Simulation summary

Crystal & Space group & Case & Functional & Remark & Result \\
\hline
potassium sodium beryllium oxide (K$_{2}$Na$_{4}$Be$_{2}$O$_{5}$) & P4$_{2}$/mnm & interstitial Be, in the growth limit that most favours this defect & r2SCAN with HSE06 band edges & further charges may be stable & formation energy with the Fermi level at midgap 2.33 eV \\
ordered AgIn$_{0.5}$Ga$_{0.5}$Te$_{2}$ & I$\bar{4}$2m & (102) slab, Ag$_{2}$InGaTe$_{4}$-terminated, with Ag$_{2}$InGaTe$_{4}$ beneath & r2SCAN+rVV10 & - & average surface stress (f$_{xx}$ + f$_{yy}$)/2 (positive in tension) 0.5 N/m \\
defect chalcopyrite HgAl2Se4 & I-4 & Li on Hg's site & r2SCAN with HSE06 band edges & further charges may be stable & (1-/0) thermodynamic transition level above the valence band edge 0.69 eV; (1-/0) thermodynamic transition level below the conduction band edge 1.72 eV \\
BN & P63/mmc & Br migration by the interstitial mechanism, hexagonal, charge -1 & DFT-r2SCAN & - & (0 0 1) in-plane migration barrier 0.17 eV \\